Simulation summary

HSE06 gives the tetragonal InGa4P2As3 (100) surface in I-4m2, no. 119 (6.0 Å film) an avg. NN distance rNN of 2.427 Å, a separation of the film's two opposite outermost atomic planes of 4.484 Å and a shortest interatomic contact of 2.359 Å.
PBEsol predicts that the (100) surface of BaAu2Sn2 in P4/nmm (4.8 Å film) (remark: doubtful) has a DOS within ~0.2 eV of EF of 0.514 states/eV per atom.
BLYP gives a neutral missing Ga atom (v_Ga) (site 3 of 7) in monoclinic Ga7P4AsSb2 in Cm, no. 8 (28-atom cell, from the pure elements) (remark: doubtful: it includes the strain energy of another functional's geometry) an E_f of 2.09 eV.
r²SCAN predicts that the (100) surface of Sr2MnO3Cl in P4/nmm (3.9 Å film) (remark: doubtful: the result may have an error that comes from the set-up or the analysis) has a maximum spin magnetic moment on a single atom of 3.289 μ_B.
LAK gives substitutional Ag (Ag_W) (14-fold site) in A15 W (12.5% Ag) a DOS within ~0.4 eV of EF of 0.596 states/eV per atom.
HSE06 predicts that the orthorhombic SrHN (001) surface in Cmcm, no. 63 (10.8 Å film) has a CBM depth below vacuum of 1.09 eV.
r²SCAN+rVV10 predicts that the orthorhombic Y-Zn-Ga compound Y4ZnGa3 (100) surface in Imm2, no. 44 (6.0 Å film) has a DOS within ~0.2 eV of EF of 1.004 states/eV per atom.
PBEsol predicts that tetragonal V-Mo compound V5Mo3 in P4/mmm, no. 123 has a DOS within ~0.4 eV of EF of 1.076 states/eV per atom.